formula & symmetry & case & functional & remark & formation enthalpy [eV/atom] \\
\hline
V$_{4}$FeS$_{8}$ & F$\bar{4}$3m, cubic & - & SCAN & doubtful: it includes the strain energy of another functional's geometry & -1.04 \\
CdZn$_{3}$Te$_{4}$ & P3m1, trigonal & - & MACE-MPA-0 (machine-learned potential) & - & -0.48 \\
CoPtSi$_{4}$ & I4$_{1}$/amd, tetragonal & - & PBEsol & - & -0.57 \\
MgCd$_{2}$ZnS$_{4}$ & P3m1, trigonal & - & rSCAN & doubtful: it includes the strain energy of another functional's geometry & -1.05 \\
Ti$_{2}$NbVSi$_{4}$ & Pmmm, orthorhombic & - & PET-OMAD-S (machine-learned potential) & - & -0.50 \\
Ag$_{2}$TaAsO$_{6}$ & R$\bar{3}$, rhombohedral & - & LDA & doubtful: it includes the strain energy of another functional's geometry & -1.68 \\
NbBPb$_{2}$ & R3m, rhombohedral & - & PET-OMat-S (machine-learned potential) & doubtful: it relaxed to a cell whose proportions differ from the given one's by over 8% & 0.35 \\
ScAlO3 & C2/c & - & r2SCAN & - & -3.48 \\
WCoSi & P3112 & - & LDA & - & -0.15 \\
Ag$_{2}$CuAl & Pmm2, orthorhombic & - & PBE & - & -0.05 \\
SnSc$_{2}$Te$_{4}$ & - & two-dimensional structure & PET-MAD-S 1.6 (machine-learned potential) & - & -1.06 \\
Pb$_{6}$SSe$_{3}$Te$_{2}$ & P3m1, trigonal & - & PBEsol & - & -0.48 \\